{"compound": "Ta2VPtN", "space_group": "P4/mmm", "method": "r²SCAN", "D(EF) with spin-orbit interaction [per eV per atom]": 0.54, "cohesive energy including spin-orbit coupling [eV per atom]": 6.78}
{"compound": "C19H25NO8", "space_group": "P1", "method": "r2SCAN+rVV10 shifted to the HSE06 gap", "n(0)": 1.64, "high-frequency dielectric constant": 2.68, "n(589 nm)": 1.66, "optical birefringence (λ → ∞)": 0.172, "birefringence value (Δn) at λ = 589 nm": 0.192, "Abbe number": 31}
{"compound": "Na2MnTe3", "space_group": "C2/m", "method": "r2SCAN+rVV10", "formation energy [eV per atom]": -0.7}
{"compound": "Ba2SnS5", "space_group": "P2_1/c", "method": "r2SCAN+rVV10", "hole effective mass along b [m₀]": 4.2, "hole eff. mass (11° from [10−1]) [m₀]": 6.9, "hole eff. mass (8° from [101]) [m₀]": 9.3}
{"compound": "Pd8GaSb2", "space_group": "C2/m", "method": "r²SCAN", "formation energy [eV per atom]": -0.4}
{"compound": "CuClF4", "space_group": "P2/c", "method": "r2SCAN+rVV10 shifted to the HSE06 gap", "RI at 589 nm (29° from the c axis)": 0.24, "refractive index nb at 589 nm": 0.19, "n (λ = 589 nm, E at 49° to a)": 2.10}
{"compound": "Nd3Pt2", "space_group": "R-3", "method": "r²SCAN", "V/N [Å³ per atom]": 27}
{"compound": "TlCr2Br6", "space_group": "P-31m", "method": "r2SCAN+U+rVV10", "V/N [Å³ per atom]": 31}
{"compound": "GdClF2", "space_group": "Cmcm", "method": "r²SCAN", "calculated Eg^dir [eV]": 4.11}
{"compound": "Cs2ThCl4F2", "space_group": "C2/m", "method": "r2SCAN+rVV10", "V/N [Å³ per atom]": 30}
{"compound": "K2Sr3I8", "space_group": "C2/m", "method": "r2SCAN+rVV10", "electron effective mass along [010] [m₀]": 0.41, "electron effective mass me* at 4° from c [m₀]": 0.59, "conduction-band effective mass 4° off the bc-plane normal [m₀]": 1.0}
{"compound": "Ni4GaGe", "space_group": "Pmc2_1", "method": "r²SCAN", "4s-projected electron count per Ge site in the occupied bands": 1.4, "germanium 4s band centre (filled states only, Fermi level at zero) [eV]": -9.92, "4p-projected electron count per Ge site in the occupied bands": 3.1, "germanium 4p band centre (filled states only, Fermi level at zero) [eV]": -4.73}